{"compound": "clean molybdenum (110) surface", "system": "reaction [C4H9S]* + AlCl3 → Cl* + [C4H9S]AlCl2 at a full inhibitor layer of butanethiol (bound by BuSH → C4H9S* + ½ H2; 5.9 per nm²), A = 1.54 nm² per cell", "method": "r2SCAN+rVV10", "remark": "not checked against measurements", "reaction energy (from the separated reactants to the separated products) [eV]": 2.01}
{"compound": "H-terminated Si(100)-(2×1), one H per surface dimer atom", "system": "H2O adsorbed on a full inhibitor layer of butylphosphonic acid (bound by BuPO3H2 + H* → PC4H10O3* + H2; 5.1 per nm²), A = 1.18 nm², P = 10 Pa", "method": "transition-state theory on optB88-vdW//r2SCAN+rVV10", "remark": "r2SCAN+rVV10 missed its lab check on layers' densities and losses", "log10 of the equilibrium fractional coverage by the intact molecule, ignoring reactions (250 °C)": -8.3}
{"compound": "dried a-SiO₂ with strained, exposed Si sites and 1.4 free OH/nm²", "system": "reaction O-H* + Ru(tmm)(CO)3 → O-Ru(CO)3(tmm·H)* (Ru(tmm)(CO)3 = tricarbonyl(trimethylenemethane)ruthenium) at a full inhibitor layer of (dimethylamino)trimethylsilane (bound by SiMe3(NMe2) → SiC3H9* + C2H6N*; 0.7 per nm²), A = 1.45 nm², P = 10 Pa", "method": "transition-state theory on HSE06-D3(BJ)//r2SCAN+rVV10", "remark": "not checked against measurements; one patch of a glass that a learned potential made; the slab has a lower form; with estimated vibrations", "Arrhenius activation energy of the reaction from the adsorbed state (250 °C) [eV]": 1.20, "log10 of the rate constant of the reaction from the adsorbed state in s⁻¹ (250 °C)": 1.1, "log10 of the reverse rate constant in s⁻¹ (250 °C)": 1.8, "log10 of the forward rate per site in s⁻¹, ignoring the reverse reaction (250 °C)": -5.9}
{"compound": "a-HfO₂ slab with 6.7 surface OH per nm²", "system": "tetrakis(dimethylamido)hafnium adsorbed on a full inhibitor layer of HCOOH (bound by HCOOH + OH* → CHO2* + H2O; 6.7 per nm²), less one molecule per cell,, A = 1.19 nm² per cell", "method": "r2SCAN+rVV10", "remark": "one patch of a glass that a learned potential made", "shortest distance from the molecule's Hf to an inhibitor's O [Å]": 2.36, "height of the precursor's Hf above the undisturbed layer's top heavy atom [Å]": 2.1, "net Bader charge of the adsorbed molecule [e]": 0.03}
{"compound": "clean iridium (111) surface", "system": "reaction MoO2Cl2 → MoO2Cl* + Cl* at a full inhibitor layer of (dimethylamino)trimethylsilane (bound by SiMe3(NMe2) → SiC5H14N* + ½ H2; 1.9 per nm²), less one molecule per cell,, A = 1.59 nm² per cell", "method": "rev-vdW-DF2//r2SCAN+rVV10", "remark": "not checked against measurements", "transition-state energy (relative to the separated reactants) [eV]": -2.04, "shift of the transition-state energy by the inhibitor (inhibited less uninhibited surface, each at its best site) [eV]": -0.21, "reaction energy (from the separated reactants to the adsorbed products) [eV]": -2.17}
{"compound": "bare TiN(100)", "system": "reaction [C4H4N]* + Mo(CO)6 → [C4H4N]Mo(CO)5* + CO at a full inhibitor layer of pyrrole (bound by pyrrole → C4H4N* + ½ H2; 3.9 per nm²), 1.78 nm² cell", "method": "r2SCAN+rVV10", "remark": "an unconfirmed saddle", "reacting Mo-N distance at the transition state [Å]": 2.88, "reacting Mo-C distance at the transition state [Å]": 3.00}
{"compound": "Si₀.₅Ge₀.₅(100) with OH on the Si end and H on the Ge end of each dimer, placed on alternate sides of the row", "system": "HfCl4 adsorbed on a full inhibitor layer of (dimethylamino)trimethylsilane (bound by SiMe3(NMe2) + H* → SiC3H9* + C2H7N; 3.3 per nm²), A = 1.22 nm², P = 10 Pa", "method": "transition-state theory on optB88-vdW//r2SCAN+rVV10", "remark": "not checked against measurements; one random arrangement of the alloy; with estimated vibrations", "log10 of the equilibrium fractional coverage by the intact molecule, ignoring reactions (250 °C)": -8.9}
{"compound": "clean copper (111) surface", "system": "tris(tert-butoxy)(hydroxy)silane adsorbed, A = 1.48 nm² per cell", "method": "transition-state theory on optB88-vdW//r2SCAN+rVV10", "remark": "not checked against measurements", "Arrhenius activation energy of molecular desorption (250 °C) [eV]": 1.17, "log10 of the rate constant of molecular desorption in s⁻¹ (150 °C)": 4.4, "log10 of the rate constant of molecular desorption in s⁻¹ (250 °C)": 7.1, "log10 of the rate constant of molecular desorption in s⁻¹ (350 °C)": 8.9, "log10 of the rate constant of molecular desorption in s⁻¹ (450 °C)": 10.1}
{"compound": "bare TiSi₂(001) in the C54 phase", "system": "reaction MoO2Cl2 → MoO2Cl* + Cl* at a full inhibitor layer of ethanol (bound by EtOH → C2H5O* + H*; 5.1 per nm²), A = 1.57 nm², P = 10 Pa", "method": "transition-state theory on r2SCAN+rVV10", "remark": "not checked against measurements; from a constrained structure, not a true saddle; the slab has a lower form; the top may be a constrained point on the way into the layer; with estimated vibrations", "Arrhenius activation energy of the reaction from the adsorbed state (400 °C) [eV]": 0.36, "log10 of the reverse rate constant in s⁻¹ (400 °C)": 2.4, "log10 of the forward rate per site in s⁻¹, ignoring the reverse reaction (400 °C)": 0.3}
{"compound": "clean tungsten (110) surface", "system": "reaction [C3H5O]* + MoCl5 → Cl* + [C3H5O]MoCl4 at a full inhibitor layer of acetone (bound by acetone → C3H5O* + ½ H2; 4.7 per nm²), A = 1.48 nm² per cell", "method": "optB88-vdW//r2SCAN+rVV10", "remark": "not checked against measurements; the top may be a constrained point on the way into the layer", "transition-state energy (relative to the separated reactants) [eV]": -0.36}
{"compound": "clean ruthenium (0001) surface", "system": "reaction Ru(tmm)(CO)3 → Ru(tmm)(CO)2* + CO* (Ru(tmm)(CO)3 = tricarbonyl(trimethylenemethane)ruthenium) at a full inhibitor layer of benzoic acid (bound by PhCOOH → C7H5O2* + ½ H2; 1.9 per nm²), A = 1.57 nm² per cell", "method": "rev-vdW-DF2//r2SCAN+rVV10", "remark": "not checked against measurements; the inhibitors move aside, over an unknown barrier; the top is only an upper limit; the top may be a constrained point on the way into the layer", "transition-state energy (relative to the separated reactants) [eV]": 1.42, "shift of the transition-state energy by the inhibitor (inhibited less uninhibited surface, each at its best site) [eV]": 4.76}
{"compound": "a-WO₃ surface (4.1 OH nm⁻²) representing the native oxide of tungsten", "system": "reaction O-H* + Mo(cht)(CO)3 → O-Mo(CO)3(cht·H)* (Mo(cht)(CO)3 = tricarbonyl(cycloheptatriene)molybdenum), A = 1.46 nm² per cell", "method": "r2SCAN+rVV10", "remark": "not checked against measurements; one patch of a glass that a learned potential made", "reaction energy (from the separated reactants to the adsorbed products, with the surface annealed) [eV]": -1.28}
{"compound": "TiN(111), with a full layer of NH in the places of the next N versus amorphous SiO2 with 4.1 OH per nm²", "system": "initial uptake of Mo(CO)6 with no inhibitor, precursor partial pressure 10 Pa", "method": "transition-state theory on rev-vdW-DF2//r2SCAN+rVV10 (no better than guessing on published processes)", "remark": "this method missed its lab check on sticking probabilities; first steps on ideal surfaces, not a film's selectivity; one patch of a glass that a learned potential made; the slab has a lower form; this approach missed its lab check on selectivity; uptake on NH-covered TiN may be too low", "log10 of the uptake rate on NH-covered TiN over that on SiO2 (150 °C)": -3.2, "log10 of the uptake rate on NH-covered TiN over that on SiO2 (250 °C)": -2.3, "log10 of the uptake rate on NH-covered TiN over that on SiO2 (350 °C)": -1.7}
{"compound": "amorphous Al2O3 with 7.2 OH per nm²", "system": "reaction O-H* + ZnEt2 → O-ZnEt* + C2H6 (ZnEt2 = diethylzinc) at a full inhibitor layer of (dimethylamino)trimethylsilane (bound by SiMe3(NMe2) + H* → SiC3H9* + C2H7N; 2.7 per nm²), 1.11 nm² cell, gas at 10 Pa", "method": "transition-state theory on optB88-vdW//r2SCAN+rVV10", "remark": "not checked against measurements; one patch of a glass that a learned potential made; the slab has a lower form; with estimated vibrations", "log10 of the net rate per site in s⁻¹, ignoring competing reactions (150 °C)": 0.1, "log10 of the net rate per site in s⁻¹, ignoring competing reactions (250 °C)": -0.1, "log10 of the net rate per site in s⁻¹, ignoring competing reactions (350 °C)": -0.2}
{"compound": "bare Ge(100) in the p(2×2) buckled-dimer reconstruction", "system": "reaction Ge2H6 → GeH2(GeH3)* + H*, A = 1.28 nm², P = 10 Pa", "method": "transition-state theory on HSE06-D3(BJ)//r2SCAN+rVV10", "remark": "r2SCAN+rVV10 missed its lab check on sticking probabilities; a lower path may exist", "Arrhenius activation energy of the reaction from the adsorbed state (250 °C) [eV]": 0.55, "log10 of the rate constant of the reaction from the adsorbed state in s⁻¹ (250 °C)": 6.5, "log10 of the reverse rate constant in s⁻¹ (250 °C)": -2.9, "log10 of the forward rate per site in s⁻¹, ignoring the reverse reaction (250 °C)": 1.7}
{"compound": "hydroxylated monoclinic ZrO₂ (1̄11) surface with a bridging OH density of 4.5 nm⁻²", "system": "reaction Ru(tmm)(CO)3 → Ru(tmm)(CO)2* + CO (Ru(tmm)(CO)3 = tricarbonyl(trimethylenemethane)ruthenium) at a full inhibitor layer of ethanol (bound by EtOH + OH* → C2H5O* + H2O; 4.5 per nm²), A = 1.33 nm² per cell", "method": "HSE06-D3(BJ)//r2SCAN+rVV10", "remark": "not checked against measurements; a higher saddle may lie on the way; from a constrained structure, not a true saddle; the constraint may raise the top", "transition-state energy (relative to the separated reactants) [eV]": 2.78, "activation barrier (from the adsorbed state) [eV]": 3.35, "shift of the transition-state energy by the inhibitor (inhibited less uninhibited surface, each at its best site) [eV]": 2.07}